DFT results

Compound  Symmetry  Case  Functional  Work function [eV]
Zr4Al  I4/m  (110) surface, 5.0 Å film  r²SCAN+SOC  3.28